Calculated properties

* elementary step AlH(CH₃)I* → AlHI* + CH₃* over Al/Cu-terminated CuAl₂(101) (θ phase): RPBE//rev-vdW-DF2 (remark: this method puts whole depositions too far uphill) reaction energy relative to isolated adsorbed species, without coadsorbate interactions 0.15 eV
* dissociation of adsorbed HI into adsorbed H and I on Ru(0001) with 11.8 preadsorbed F atoms per nm², supercell area of 1.02 nm²: r²SCAN+rVV10//rev-vdW-DF2 (remark: not checked against measurements) reaction energy relative to isolated adsorbed species, without coadsorbate interactions -0.66 eV